First-principles data

Q: What does r²SCAN give for cubic Ba3Ta4O12 (space group Im-3m)?
A: The bulk modulus K is 204 GPa.

Q: What does r²SCAN give for tetragonal Fe3Co4Ga (space group P4/mmm)?
A: The bulk modulus K is 205 GPa.

Task: estimate the r2SCAN+U result for CoCrO4 (space group Cmcm).
Answer: bulk modulus K 79 GPa

Task: estimate the r²SCAN result for GaAlAsP (space group R3m).
Answer: bulk modulus K 81 GPa

Q: What does r²SCAN give for orthorhombic V3AsN (space group Cmcm)?
A: The bulk modulus K is 159 GPa.

Task: estimate the r²SCAN result for monoclinic Ca2PtSi2 (space group C2/m).
Answer: bulk modulus K 75 GPa

Task: estimate the r²SCAN result for orthorhombic HfCoGe (space group Pnma).
Answer: bulk modulus K 164 GPa

Task: estimate the r²SCAN result for Fe2Pt (space group Fd-3m).
Answer: bulk modulus K 205 GPa

Q: What does GGA-PBEsol give for Zr2AlN (space group P63/mmc)?
A: The bulk modulus K is 151 GPa.

Task: estimate the r2SCAN+rVV10 result for triclinic Ga2GeO5 (space group P-1).
Answer: bulk modulus K 161 GPa

Q: What does r2SCAN+rVV10 give for rhombohedral Si5O(PO4)6 (space group R-3)?
A: The bulk modulus K is 89 GPa.

Task: estimate the r²SCAN result for cubic AcIr2 (space group Fd-3m).
Answer: bulk modulus K 172 GPa